The band of the antisymmetric Si-C stretch of CH3 bonded to Si (mixed with the motion of the slab's own bonds; rock of CH3 bonded to Si; 2 modes per cell) at the reacting site before the step O-SiMe3* + ZrCl4 → O-ZrCl3* + SiMe3Cl (earlier: SiMe3(NMe2) binds at O-H and loses NMe2 as HNMe2) on hydroxylated α-cristobalite SiO2(101) (single silanols, 4.9 OH/nm²) (cell covering 1.6 square nanometres) was studied in r²SCAN+rVV10 (remark: such values missed their lab check in r2SCAN+rVV10; less sure, as it couples to atoms that were held), where its lowest harmonic frequency in the band equals 688 cm⁻¹ and its harmonic wavenumber of the highest mode in the band equals 692 cm⁻¹.